Calculated properties

| formula | system | method | result |
|---|---|---|---|
| reactant complex of the gas-phase ligand exchange Cu(acac)2 + Al(CH3)3 → Cu(acac)(CH3) + Al(acac)(CH3)2 | doublet; acac: acetylacetonate | ωB97X-D3(BJ) | Al–O distance (bond formed in the reaction) 1.96 Å; Al-O Mayer bond order (bond formed by the reaction) 0.39 |
| the first transition state in the aqueous cleavage of the Al-O bond of AlF2(H2O)-OAl(OH)2(H2O) (a cluster model of Al2O3) by HF | 3 further explicit waters, etchant at 1 mol/L, a path on which the metal first binds the new group; at this point: Al-F forms | B3LYP-D4/C-PCM | Al(central)–O(leaving) bond length 1.798 Å; absolute value of the imaginary frequency 124 cm^-1; Al···F distance for the bond being formed 2.664 Å; angle between the forming bond and the leaving-group bond 80 degrees |